First-principles data

formula	system	functional	remark	result
amorphous SiO2 with 4.1 OH per nm²	reaction O-H* + Si3H8 → O-SiH2(SiH3)* + SiH4 (first ligand exchange), 1.45 nm² cell	transition-state theory on HSE06-D3(BJ)//r2SCAN+rVV10 with a CCSD(T) cluster correction	r2SCAN+rVV10 missed its lab check on barriers; one patch of a glass that a learned potential made	log10 of the gas-surface reaction rate per available site (s⁻¹) at a reactant partial pressure of 1 Torr and 100 °C -17.3; log10 of the gas-surface reaction rate per available site (s⁻¹) at a reactant partial pressure of 1 Torr and 200 °C -13.7; log10 of the gas-surface reaction rate per available site (s⁻¹) at a reactant partial pressure of 1 Torr and 300 °C -11.3; log10 of the gas-surface reaction rate per available site (s⁻¹) at a reactant partial pressure of 1 Torr and 400 °C -9.6; common logarithm of the rate coefficient in s⁻¹ for reaction from the adsorbed state at T = 100 °C -15.2; common logarithm of the rate coefficient in s⁻¹ for reaction from the adsorbed state at T = 200 °C -9.4
β-Si3N4(0001) with 6.0 F and 6.0 NH per nm²	etch step (*N)2SiF2 + CHF3(g) → (*N)SiF3 + *N(CHF2) (CHF3 breaking the Si-N back bond; once the site has reacted with 1 HF; the site also has a dative bond to *NH2), 1.50 nm² cell	transition-state theory on rev-vdW-DF2//r2SCAN+rVV10	r2SCAN+rVV10 missed its lab check on barriers	log10 of the forward rate per vacant site (s⁻¹) from the gas at a reactant partial pressure of 1 Torr and 25 °C -38.8; log10 of the forward rate per vacant site (s⁻¹) from the gas at a reactant partial pressure of 1 Torr and 250 °C -21.7; log10 of the forward rate per vacant site (s⁻¹) from the gas at a reactant partial pressure of 1 Torr and 600 °C -12.4; common logarithm of the rate coefficient in s⁻¹ for crossing the barrier from the adsorbed state at 25 °C -31.3; common logarithm of the rate coefficient in s⁻¹ for crossing the barrier from the adsorbed state at 250 °C -13.0
hydroxylated MgO(111) with 13.1 OH per nm² in bridging sites	etch step *Mg + *OH + HF(g) → *Mg-F + H2O(g) (HF turning OH into H2O), cell area 0.91 nm²	transition-state theory on RPBE//r2SCAN+rVV10	not checked against measurements; the saddle may be that of another motion	log10 of the forward rate per vacant site (s⁻¹) from the gas at a reactant partial pressure of 1 Torr and 250 °C 1.1; log10 of the forward rate per vacant site (s⁻¹) from the gas at a reactant partial pressure of 1 Torr and 600 °C 2.1; common logarithm of the rate coefficient in s⁻¹ for crossing the barrier from the adsorbed state at 25 °C 0.4; common logarithm of the rate coefficient in s⁻¹ for crossing the barrier from the adsorbed state at 250 °C 6.0; common logarithm of the rate coefficient in s⁻¹ for crossing the barrier from the adsorbed state at 600 °C 8.9
hydroxylated m-HfO2(-111) slab carrying 2.3 terminal OH and 2.3 bridging OH groups per square nanometre	reaction O-H* + Si2H6 → O-SiH3* + SiH4 (first ligand exchange), cell area 1.31 nm²	transition-state theory on rev-vdW-DF2//r2SCAN+rVV10	r2SCAN+rVV10 missed its lab check on barriers	log10 of the gas-surface reaction rate per available site (s⁻¹) at a reactant partial pressure of 1 Torr and 100 °C -2.0; log10 of the gas-surface reaction rate per available site (s⁻¹) at a reactant partial pressure of 1 Torr and 200 °C -1.5; log10 of the gas-surface reaction rate per available site (s⁻¹) at a reactant partial pressure of 1 Torr and 300 °C -1.1; log10 of the gas-surface reaction rate per available site (s⁻¹) at a reactant partial pressure of 1 Torr and 400 °C -0.8; common logarithm of the rate coefficient in s⁻¹ for reaction from the adsorbed state at T = 100 °C 1.5; common logarithm of the rate coefficient in s⁻¹ for reaction from the adsorbed state at T = 200 °C 3.7